Computed values

Calculations on the initial uptake of MoCl5 after the inhibitor aniline (100 Pa; a layer with a one-molecule gap in each cell wherever it stays) on clean (0001) surface of cobalt in comparison with amorphous SiO2 bearing 4.1 OH per square nanometer (at 10 Pa precursor) with transition-state theory on rev-vdW-DF2//r2SCAN+rVV10 (no better than guessing on published processes) (remark: this method missed its lab check on sticking probabilities; first steps on ideal surfaces, not a film's selectivity; one patch of a glass that a learned potential made; the slab has a lower form; this approach missed its lab check on selectivity; uptake on Co(0001) may be too high; uptake on SiO2 may be too low) yield a log10[uptake rate on Co(0001) / uptake rate on SiO2] at 250 °C of 2.0, a log10[uptake rate on Co(0001) / uptake rate on SiO2] at 400 °C of 2.5 and a log10[uptake rate on Co(0001) / uptake rate on SiO2] at 550 °C of 2.8.